DFT results

We ran r2SCAN on cadmium(II) telluride (CdTe) (F-43m, no. 216) (in shear on (001) along [110], other stresses relaxed) and found that its strain energy at 1.4% shear strain is 0.4 meV/atom, its strain energy at 3.5% shear strain is 2.7 meV/atom, its strain energy at 7% shear strain is 10.7 meV/atom, its strain energy at 10.5% shear strain is 24.0 meV/atom, its strain energy at 14% shear strain is 42.2 meV/atom and its strain energy at 17.5% shear strain is 65.1 meV/atom. We ran ωB97M-V/SMD//B3LYP-D4 with 12 explicit outer waters on [Zr(H3SiO4)2(OH)3(H2O)]⁻(aq) (octahedral, singlet, ligand bound by 2 O, protonated at O ×6; ligand, in any protonation state: silicate) and found that its net IAO charge on the outer-sphere waters is -0.12 e. When the reaction 2 RuH2(PF3)4(g) + 3 SiHCl3(g) + H2(g) → Ru2Si3(s) + 8 PF3(g) + 9 HCl(g) is calculated with rev-vdW-DF2 (remark: this method missed its lab check, putting depositions too far uphill), the Gibbs free energy change at 200 °C for gaseous reactants and products each at 1 bar is -0.46 eV. We ran HSE06 ΔSCF on r²SCAN+rVV10 geometries on a Si atom (bonded to 2 H and 2 N, and to Si of the surface) of intact adsorbed SiH2(NEt2)2 on clean Si(100)-p(2×2) with buckled dimers (coverage 0.42 per nm²) (remark: its lab check passed, but had no case like this; partly dissociated, with a bond stretched by over 18%; at best metastable, as a reacted form is lower) and found that its binding energy E_b of the silicon 2p3/2 level with respect to the vacuum level of the surface without adsorbates (calibrated to one measured line) is 105.49 eV and its Si 2p3/2 core-level shift with respect to the substrate line is 1.19 eV. When hydrolysis of the Si–N bond in the silicon nitride cluster model Si(NH2)2(OH)-NHSiH3 by water in aqueous solution (2 further explicit waters, in pure water, associative path) is calculated with LC-ωPBE-D3(BJ)/SMD//B3LYP-D4 (remark: this method missed its lab check; the change with temperature is unreliable; ωB97M-V's Si-N barriers are far below those from measured etch rates), the log10 of the per-bond transition state theory rate in s⁻¹ at 80 °C in pure H2O is 2.8 and the log10 of the per-bond transition state theory rate in s⁻¹ at 160 °C in pure H2O is 2.9. We ran HSE06 on Mg replacing Ga near the interface between an Al2O3 overlayer and GaN(0001) (0.6 Å into the GaN from interface 1, the Ga face, (0001), of GaN against Al2O3) (remark: one site in one model; this method missed its lab check) and found that its thermodynamic charge transition level ε(0/-1) referenced to the GaN valence band maximum is 0.19 eV. When the reaction O-SiMe3* + Zr(NMe2)4 → O-Zr(NMe2)3* + SiMe3(NMe2) (inhibitor's displacement; following O-H* + SiMe3(NMe2) → O-SiMe3* + HNMe2; the grafted Si is bonded to one O of the surface) on α-cristobalite SiO2(101) with 4.9 single Si-OH groups per nm² (1.63 nm² cell) is calculated with rev-vdW-DF2//r²SCAN+rVV10 (remark: not checked against measurements), the adsorption energy prior to reaction, negative for binding is -0.89 eV and the energy of reaction from isolated reactants to isolated products, at the best site identified is -0.78 eV. We ran r²SCAN ΔSCF on HSE06 geometries on an N atom (bonded to 2 Si at 1.65 to 1.66 Å with an angle of 142°; 3.3 Å from the defect's centre; 2.1 Å into the amorphous Si3N4 from the interface at the N face (000-1) of GaN) at an N vacancy (charge +1; 5.3 Å into the amorphous Si3N4 from the interface at the N face (000-1) of GaN) in a stack of Si3N4 on the polar faces of GaN (remark: atoms' shifts narrowly missed their lab check; one small model of the interface; includes a wider rearrangement of the stack; atoms move off their sites; a bond of the stack has broken) and found that its N 1s BE shift vs. the same atom without the defect is -2.08 eV.